We ran HSE06 hybrid DFT on the neutral point defect Ge_P in IrGeP (Pmn2_1, orthorhombic) (24-atom cell, from the pure elements) (remark: doubtful: it includes the strain energy of another functional's geometry) and found that its defect formation enthalpy ΔH_f is 1.28 eV.

We ran OFR2 on a (010)-oriented CoPTe surface (P2_1/c, monoclinic) (11.5 Å film) and found that its computed band-gap energy is 0.00 eV.

We ran HSE06 hybrid DFT on the (10-11) surface of Eu (P63/mmc) (11.6 Å film) and found that its near-Fermi-level density of states (DOS, window half-width ≈ 0.2 eV) is 1.055 states/eV per atom, its spin polarization P close to the Fermi level is 24.04 % and its maximum local spin moment is 7.526 Bohr magnetons.

We ran HSE06 hybrid DFT on the neutral point defect Va_Pt (site 5 of 5) in intermetallic Pt7Cu5 (Pmm2, orthorhombic) (36-atom cell) and found that its near-Fermi-level density of states (DOS, window half-width ≈ 0.4 eV) is 0.452 states/eV per atom.

We ran BEEF-vdW on ScBiS2 (scandium bismuth sulfide) (C2/c, monoclinic) (remark: doubtful: it includes the strain energy of another functional's geometry) and found that its ΔH_f is -1.31 eV atom⁻¹.

We ran MS-PBEl on the neutral point defect Va_Nb in Nb2Pd9Sb (niobium palladium antimonide) (P4/mmm, tetragonal) (24-atom cell) and found that its near-Fermi-level density of states (DOS, window half-width ≈ 0.4 eV) is 0.458 states/eV per atom.

We ran r2SCAN meta-GGA on the (110) surface plane of PtPd3P (platinum palladium phosphide) (C2/m, monoclinic) (10.6 Å film) and found that its surface energy σ is 1.72 J/m².

We ran DFT-LDA on intermetallic Mg15Rh3CuHg2 (C2/m, monoclinic) (remark: doubtful: it includes the strain energy of another functional's geometry) and found that its energy relative to the composition-weighted average of Mg5RhCu and Mg5RhHg in their P4/mmm forms is 2.085 meV/atom.

We ran GGA-PBEsol on Ta2Mo2C3 (tantalum molybdenum carbide) (C2/m, monoclinic) and found that its near-Fermi-level density of states (DOS, window half-width ≈ 0.2 eV) is 0.408 states/eV per atom.

We ran HSE06 hybrid DFT on the (110) surface of TiFeCuAl (F-43m) (4.1 Å film) and found that its computed band-gap energy is 0.00 eV.

When Ca4LaY3Te7S (Cm, monoclinic) (far pair) is calculated with r2SCAN meta-GGA, the near-Fermi-level density of states (DOS, window half-width ≈ 0.4 eV) is 0.429 states/eV per atom and the pair interaction energy (negative = attractive) is 0.055 eV.

When the neutral point defect Ni_La in La2NiTiO6 (lanthanum nickel titanium oxide) (R-3, rhombohedral) (30-atom cell, from the pure elements) is calculated with GGA-PBEsol (remark: not the ground state; doubtful: the cell isn't fully relaxed), the defect formation enthalpy ΔH_f is 9.01 eV.